First-principles data

* [Cu(CH4N2O)(H2O)5]²⁺ in aqueous solution, octahedral, doublet, ligand bound by 1 carbonyl O; ligand, in any protonation state: urea: B3LYP-D4/C-PCM with 12 explicit outer waters mean bond length from Cu to the ligand's carbonyl O 2.025 Å, average copper–water bond length 2.178 Å, nHB donated to outer-shell waters 11, number of H-bonds accepted from outer-shell waters 4